TaW3 in Pm-3n, ε_biax = -1% in the (110) plane
functional: r2SCAN
density of states within about 0.2 eV of the Fermi level: 0.643 states/eV per atom

Ta2VN3 in P-6
functional: PBE
density of states within about 0.2 eV of the Fermi level: 0.198 states/eV per atom
Drude plasma energy (mean over directions): 2.716 eV
Drude plasma energy (in the basal plane): 2.716 eV
Drude plasma energy (along c): 2.718 eV
resistivity times mean free path, ρλ (mean over directions): 31.38 10⁻¹⁶ Ω m²
resistivity times mean free path, ρλ (in the basal plane): 29.97 10⁻¹⁶ Ω m²

In3GaSbBi3 in Pmm2, -1% axial strain in the [100] direction
functional: PBEsol
remark: doubtful
density of states within about 0.2 eV of the Fermi level: 0.294 states/eV per atom

IrPtO4 in P-3m1, ε_biax = -1.6% in the (0001) plane
functional: LDA
density of states within about 0.2 eV of the Fermi level: 0.436 states/eV per atom

MoV in Cmmm
functional: PBE
density of states within about 0.2 eV of the Fermi level: 0.878 states/eV per atom
mean Fermi velocity: 5.072 10⁵ m/s

AlCu in R-3m, -0.5% biaxial strain in the (10-10) plane
functional: r2SCAN
density of states within about 0.2 eV of the Fermi level: 0.298 states/eV per atom

CrMn3Ge4 in R3, -3.6% strain along the [0001] axis, no transverse cell relaxation
functional: PBE
density of states within about 0.2 eV of the Fermi level: 0.719 states/eV per atom
spin polarisation near the Fermi level: 12.22 %
largest spin moment on one atom: 1.871 μB
energy relative to the unstrained cell: 11.23 meV/atom
uniaxial stress, positive in tension: -7.749 GPa

Ag2InGe in Fm-3m
functional: r2SCAN
density of states within about 0.2 eV of the Fermi level: 0.484 states/eV per atom
mean Fermi velocity: 9.242 10⁵ m/s

PtFe5 in P-3m1, on the lattice of PtCu5
functional: revPBE
density of states within about 0.2 eV of the Fermi level: 1.056 states/eV per atom
spin polarisation near the Fermi level: -54.45 %
largest spin moment on one atom: 2.774 μB

titanium nitride, +1% strain along the [110] axis, no transverse cell relaxation
functional: PBEsol
density of states within about 0.2 eV of the Fermi level: 0.409 states/eV per atom
mean Fermi velocity: 7.219 10⁵ m/s
energy relative to the unstrained cell: 1.480 meV/atom
uniaxial stress, positive in tension: 5.410 GPa

copper dialuminide in Fm-3m, in the PtAl2 lattice
functional: LDA
density of states within about 0.2 eV of the Fermi level: 0.314 states/eV per atom
mean Fermi velocity: 10.84 10⁵ m/s

C40 VSi2 in P6422, -2.4% uniaxial strain along [11-20], other dimensions held
functional: PBEsol
density of states within about 0.2 eV of the Fermi level: 0.584 states/eV per atom
energy relative to the unstrained cell: 9.585 meV/atom
uniaxial stress, positive in tension: -10.33 GPa

palladium
functional: TPSS
density of states within about 0.2 eV of the Fermi level: 2.122 states/eV per atom
mean Fermi velocity: 2.881 10⁵ m/s
shear modulus (Hill average): 51.06 GPa
Young's modulus (Hill average): 140.7 GPa
elastic constant C11: 228.2 GPa
elastic constant C12: 173.6 GPa
experiment: shear modulus 46.15 GPa (cubic, 298 K), Young's modulus 117 GPa (fcc), C11 222.13 GPa (single crystal, 293 K, ultrasonic), C12 176 GPa (cubic, single crystal)

AgPd2AuIn2 in P3m1
functional: PBEsol
density of states within about 0.2 eV of the Fermi level: 0.388 states/eV per atom

gallium-I, ε_biax = +3.6% in the (100) plane
functional: rSCAN
density of states within about 0.2 eV of the Fermi level: 0.205 states/eV per atom

CoPdNi2Ge4 in Pm, +0.75% axial strain in the [100] direction
functional: optB86b-vdW
density of states within about 0.2 eV of the Fermi level: 0.309 states/eV per atom

Ni5Au3 in I4/mmm, ε_biax = -3% in the (110) plane
functional: PBE
density of states within about 0.2 eV of the Fermi level: 1.452 states/eV per atom
spin polarisation near the Fermi level: -71.24 %
largest spin moment on one atom: 0.580 μB
energy relative to the unstrained cell: 16.46 meV/atom
mean in-plane stress, positive in tension: -6.976 GPa

Sr2MnFeO6 in P4/mmm
functional: PBE+D2
density of states within about 0.2 eV of the Fermi level: 0.247 states/eV per atom
spin polarisation near the Fermi level: 32.58 %
largest spin moment on one atom: 2.790 μB

Co2ZrSi2 in I4/mmm, -1.5% axial strain in the [001] direction
functional: PBE
density of states within about 0.2 eV of the Fermi level: 0.569 states/eV per atom
energy relative to the unstrained cell: 2.502 meV/atom
uniaxial stress, positive in tension: -3.709 GPa

LaNi4Au in P-6m2, in the LaNi4Cu lattice
functional: r2SCAN
density of states within about 0.2 eV of the Fermi level: 0.719 states/eV per atom
spin polarisation near the Fermi level: -55.47 %
largest spin moment on one atom: 0.326 μB

PdCoPt3Ni3 in P-4m2
functional: LDA
density of states within about 0.2 eV of the Fermi level: 1.358 states/eV per atom
spin polarisation near the Fermi level: -36.74 %
largest spin moment on one atom: 1.764 μB

MnGeSeTe in R3m
functional: PBE
remark: not the ground state; doubtful
density of states within about 0.2 eV of the Fermi level: 0.064 states/eV per atom
spin polarisation near the Fermi level: 71.74 %

CoAg in P-6m2
functional: r2SCAN
density of states within about 0.2 eV of the Fermi level: 0.488 states/eV per atom
mean Fermi velocity: 5.628 10⁵ m/s
spin polarisation near the Fermi level: -48.66 %
largest spin moment on one atom: 1.922 μB

Sn3Se4Te2 in P-3m1
functional: r2SCAN
remark: doubtful: the k-mesh, or the interpolation on it, may be too coarse
density of states within about 0.2 eV of the Fermi level: 0.211 states/eV per atom

lithium aluminum telluride in Amm2
functional: LDA
remark: doubtful
density of states within about 0.2 eV of the Fermi level: 0.308 states/eV per atom

SrHfP2 in R-3m, pressurized to 1 GPa
functional: revPBE
density of states within about 0.2 eV of the Fermi level: 0.134 states/eV per atom

Ti2V2Si3Ge in Pm, +1.2% axial strain in the [100] direction
functional: PW91
density of states within about 0.2 eV of the Fermi level: 0.702 states/eV per atom

LiAg2Al in P4/mmm, +1.5% biaxial strain in (001), no Poisson relaxation
functional: PBE
density of states within about 0.2 eV of the Fermi level: 0.259 states/eV per atom
mean Fermi velocity: 11.91 10⁵ m/s
energy relative to the unstrained cell: 3.064 meV/atom
mean in-plane stress, positive in tension: 2.216 GPa

MnFeNi6 in Pmm2
functional: PBEsol
density of states within about 0.2 eV of the Fermi level: 1.023 states/eV per atom
spin polarisation near the Fermi level: -39.15 %
largest spin moment on one atom: 2.949 μB

HfPtSe4 in P-3m1, -2.25% biaxial strain in (0001), no Poisson relaxation
functional: rev-vdW-DF2
density of states within about 0.2 eV of the Fermi level: 0.130 states/eV per atom
energy relative to the unstrained cell: 12.92 meV/atom
mean in-plane stress, positive in tension: -4.034 GPa

Zr5Al2C3 in R-3m
functional: PBE
density of states within about 0.2 eV of the Fermi level: 0.287 states/eV per atom

InGaNAs in P3m1
functional: PBE
density of states within about 0.2 eV of the Fermi level: 0.308 states/eV per atom
shear modulus (Hill average): 21.26 GPa
Young's modulus (Hill average): 57.61 GPa
elastic constant C11: 78.78 GPa
elastic constant C12: 50.87 GPa
elastic constant C13: 54.82 GPa